We ran PBEsol ΔSCF on r²SCAN+rVV10 geometries on a surface Zr atom (bonded to 6 O, and to S of the adsorbate; 1.2 Å below the adsorbate-free surface's top heavy atom) beside reacted MeSH (split into CH3S (on Zr) and H (on O)) on hydroxylated monoclinic ZrO2(-111) surface (4.5 bridging OH/nm²) (coverage 0.75 per nm²) (remark: its lab check passed, but had no case like this; other products may be lower; less sure for a transition metal in a compound) and found that its XPS chemical shift of Zr 3d5/2 from the substrate component is -0.07 eV.
We ran HSE06 ΔSCF on r²SCAN+rVV10 geometries on a Zr atom (in a molecule with no bond to the surface; bonded to 4 N) of intact adsorbed Zr(NMe2)4 on a-SiO2 with CH3 bonded to surface Si at 4.1 groups/nm² (coverage 0.69 per nm²) (remark: not checked against measurements; one small patch, and a learned potential made the glass; less sure for a transition metal in a compound) and found that its core-level Zr 3d5/2 binding-energy shift (relative to Zr bonded to 4 N in gaseous Zr(NMe2)4) is -0.67 eV.
When a Zr atom (bonded to 4 N, and to O of the surface) of intact adsorbed Zr(NMe2)4 on amorphous HfO2 with 6.7 OH groups/nm² (coverage 0.84 per nm²) is calculated with PBEsol ΔSCF on r²SCAN+rVV10 geometries (remark: not checked against measurements; one small patch, and a learned potential made the glass; at best metastable, as a reacted form is lower; a bond of the surface opens; less sure for a transition metal in a compound), the core-level Zr 3d5/2 binding-energy shift (relative to Zr bonded to 4 N in gaseous Zr(NMe2)4) is -0.09 eV.
When a Zr atom (bonded to 3 N and 5 C) of intact adsorbed ZrCp(NMe2)3 on clean Rh(111) (coverage 1.01 per nm²) is calculated with RPBE ΔSCF on r²SCAN+rVV10 geometries (remark: not checked against measurements; less sure for a transition metal in a compound), the core-level Zr 3d5/2 binding-energy shift (relative to Zr bonded to 3 N and 5 C in gaseous ZrCp(NMe2)3, after adding the adsorbate-free surface's work function) is 0.15 eV.
We ran r²SCAN ΔSCF on r²SCAN+rVV10 geometries on a Zr atom (in Cl3Zr; bonded to 3 Cl, and to 2 O of the surface) of the adsorbed product of the step O-H* + ZrCl4 → O-ZrCl3* + HCl on hydroxylated (0001) slab of wurtzite ZnO (bridging OH: 5.6 nm⁻²) (coverage 0.92 per nm²) (remark: not checked against measurements; the slab has an unscreened polarization field; the product may have lower forms; less sure, as electrons probably drifted into a level that the hole pulls down; less sure for a transition metal in a compound) and found that its Zr 3d5/2 binding energy shift relative to Zr bonded to 4 Cl in gas-phase ZrCl4 is -4.60 eV and its electronic relaxation part of the zirconium 3d5/2 XPS shift, referenced to Zr attached to 4 Cl in ZrCl4 vapour is -1.03 eV.
When a Zr atom (in C6H18N3Zr; bonded to 3 N, and to Si of the surface) of the adsorbed product of the step Si-H* + Zr(NMe2)4 → Si-Zr(NMe2)3* + HNMe2 on Si(100)-(2×1), with one H on each dimer atom (coverage 0.85 per nm²) is calculated with r²SCAN ΔSCF on r²SCAN+rVV10 geometries (remark: not checked against measurements; the product may have lower forms; less sure for a transition metal in a compound), the core-level Zr 3d5/2 binding-energy shift (relative to Zr bonded to 4 N in gaseous Zr(NMe2)4) is -0.11 eV, the initial-state part of the Zr 3d5/2 shift (relative to Zr bonded to 4 N in gaseous Zr(NMe2)4) is 1.32 eV and the final-state (screening) part of the Zr 3d5/2 shift (relative to Zr bonded to 4 N in gaseous Zr(NMe2)4) is -1.43 eV.
We ran HSE06 ΔSCF on r²SCAN+rVV10 geometries on a Zr atom (in C6H18N3Zr; bonded to 3 N, and to 2 N of the surface) of the adsorbed product of the step N-H* + Zr(NMe2)4 → N-Zr(NMe2)3* + HNMe2 on β-Si3N4(0001) with 6.0 NH2 and 6.0 NH per nm² (coverage 0.67 per nm²) (remark: not checked against measurements; the product may have lower forms; less sure for a transition metal in a compound) and found that its core-level Zr 3d5/2 binding-energy shift (relative to Zr bonded to 4 N in gaseous Zr(NMe2)4) is -1.04 eV.
We ran PBEsol ΔSCF on r²SCAN+rVV10 geometries on a Zr atom (bonded to 4 N, and to O and Ru of the surface) of intact adsorbed Zr(NMe2)4 on Ru(0001) surface with a 1/4 ML p(2×2) oxygen adlayer in hcp hollow sites (coverage 0.99 per nm²) (remark: not checked against measurements; less sure for a transition metal in a compound) and found that its core-level Zr 3d5/2 binding-energy shift (relative to Zr bonded to 4 N in gaseous Zr(NMe2)4, after adding the adsorbate-free surface's work function) is 0.32 eV.
We ran r²SCAN ΔSCF on r²SCAN+rVV10 geometries on a Zr atom (bonded to 3 N and 5 C) of intact adsorbed ZrCp(NMe2)3 on clean Mo(110) (coverage 0.89 per nm²) (remark: not checked against measurements; less sure for a transition metal in a compound) and found that its core-level Zr 3d5/2 binding-energy shift (relative to Zr bonded to 3 N and 5 C in gaseous ZrCp(NMe2)3, after adding the adsorbate-free surface's work function) is -0.50 eV, its initial-state part of the Zr 3d5/2 shift (relative to Zr bonded to 3 N and 5 C in gaseous ZrCp(NMe2)3, after adding the adsorbate-free surface's work function) is 2.23 eV and its final-state (screening) part of the Zr 3d5/2 shift (relative to Zr bonded to 3 N and 5 C in gaseous ZrCp(NMe2)3, after adding the adsorbate-free surface's work function) is -2.73 eV.
When a Zr atom (in C6H18N3Zr; bonded to 3 N, and to Si of the surface) of the adsorbed product of the step Si-H* + Zr(NMe2)4 → Si-Zr(NMe2)3* + HNMe2 on H-terminated Si0.5Ge0.5(100)-(2×1) (one H per dimer atom) (coverage 0.82 per nm²) is calculated with PBEsol ΔSCF on r²SCAN+rVV10 geometries (remark: not checked against measurements; one random arrangement of the alloy; the product may have lower forms; less sure for a transition metal in a compound), the core-level Zr 3d5/2 binding-energy shift (relative to Zr bonded to 4 N in gaseous Zr(NMe2)4) is -0.15 eV.
We ran RPBE ΔSCF on r²SCAN+rVV10 geometries on a Zr atom (bonded to 4 O) of gaseous tetraethoxozirconium (Zr(OEt)4) (isolated molecule) (remark: its lab check passed, but lacked some of these elements; less sure for a transition metal in a compound) and found that its Zr 3d5/2 binding energy shift relative to Zr bonded to 4 Cl in gas-phase ZrCl4 is -2.55 eV.
When a Zr atom (bonded to 12 C) of gaseous bis(cyclopentadienyl)dimethylzirconium (ZrCp2Me2) (isolated molecule) is calculated with HSE06 ΔSCF on r²SCAN+rVV10 geometries (remark: its lab check passed, but lacked some of these elements; less sure for a transition metal in a compound), the Zr 3d5/2 binding energy shift relative to Zr bonded to 4 Cl in gas-phase ZrCl4 is -3.76 eV.
We ran r²SCAN ΔSCF on r²SCAN+rVV10 geometries on a Zr atom (in C9H17N2Zr; bonded to 2 N and 5 C, and to 3 Ir of the surface) of reacted ZrCp(NMe2)3 (split into C9H17N2Zr (on Ir) and C2H6N (on Ir)) on clean Ir(111) (coverage 0.98 per nm²) (remark: not checked against measurements; other products may be lower; less sure for a transition metal in a compound) and found that its core-level Zr 3d5/2 binding-energy shift (relative to Zr bonded to 3 N and 5 C in gaseous ZrCp(NMe2)3, after adding the adsorbate-free surface's work function) is 0.18 eV, its initial-state part of the Zr 3d5/2 shift (relative to Zr bonded to 3 N and 5 C in gaseous ZrCp(NMe2)3, after adding the adsorbate-free surface's work function) is 2.65 eV and its final-state (screening) part of the Zr 3d5/2 shift (relative to Zr bonded to 3 N and 5 C in gaseous ZrCp(NMe2)3, after adding the adsorbate-free surface's work function) is -2.47 eV.